N on C's site next to Si on C's site in C (Fd-3m) (charge -1, Cs symmetry) was studied in DFT-r2SCAN, where its average N–C bond length over 2 bonds to the defect N equals 1.380 Å, its bond length r(Si–N) in the defect centre equals 1.616 Å and its net spin magnetic moment equals 0 μB.